trigonal C3CrN3Nb5 (space group P3m1, no. 156)
functional: PET-OMat-S (machine-learned potential)
elastic stiffness constant C44: 142.5 GPa
Poisson's ratio (Hill): 0.263
longitudinal acoustic velocity (polycrystalline average): 8.240 km/s
aggregate shear-wave velocity VS: 4.674 km/s
θD from elastic constants: 697.9 K

rhombohedral CsF6Ir (space group R-3m, no. 166), uniaxial strain ∥ [0001]: +0.75%
functional: vdW-DF-C09
remark: doubtful: the average over energy may be far from the value at the Fermi level itself, and can even change the other way
density of states N(E) averaged over approximately EF ± 0.2 eV: 0.966 states/eV per atom

C4H6As10 (space group P21/c)
functional: rVV10
enthalpy of formation: 0.49 eV/atom

orthorhombic Al3Au2GaMn2Rh4Ti4 (space group Fmm2, no. 42), uniaxial strain ∥ [010]: +3%
functional: DFT (PBEsol)
cell volume per atom: 14.1 Å³/atom

monoclinic CoCu10FePd4 (space group C2/m, no. 12)
functional: PET-OMat-S (machine-learned potential)
VRH shear modulus G: 38.73 GPa
Hill Young's modulus EH: 107.0 GPa
Poisson's ratio (Hill): 0.381
longitudinal acoustic velocity (polycrystalline average): 4.614 km/s
aggregate shear-wave velocity VS: 2.021 km/s
θD from elastic constants: 289.9 K

β-BeO, +0.5% isotropic strain within the (001) plane
functional: PET-OMAD-S+D3(BJ) (machine-learned potential)
minimum optical phonon frequency ω_min at the Γ point (imaginary modes negative): 157.8 cm-1

monoclinic BiCs2S4Y (space group P2/m, no. 10)
functional: PET-OMAD-S (machine-learned potential)
enthalpy of formation: -1.37 eV/atom

orthorhombic Pt3V2 (space group Immm, no. 71)
functional: DFT (r2SCAN)
density of states N(E) averaged over approximately EF ± 0.2 eV: 0.793 states/eV per atom